Computed values

1. GaN, N on the Ga site, charge -2, spin 1, about C1 symmetry, nucleus: Ga with 4 N at 1.91 to 1.94 Å, 2.72 Å from the atom with the most spin: DD-PBE0 on HSE06 geometries (remark: the state is in doubt; the ground state is unsure; the isotropic part lacks core polarization) isotropic hyperfine parameter a(⁶⁹Ga) 141 MHz, Ga-69 dipolar hyperfine constant A_dip (A∥ = A_iso + 2A_dip) 11.0 MHz